Q: What does DFT (r2SCAN) give for Sr2RbCsF6 in R32?
A: The ΔE_f is -3.65 eV/atom.

Task: estimate the DFT (r2SCAN) result for LiScTi3O8 in R3m.
Answer: ΔE_f -3.22 eV/atom

Task: estimate the r2SCAN+U+rVV10 result for VNbCl4 in P2/c.
Answer: ΔE_f -1.30 eV/atom

Task: estimate the DFT (r2SCAN) result for RuSeS in P213.
Answer: ΔE_f -0.59 eV/atom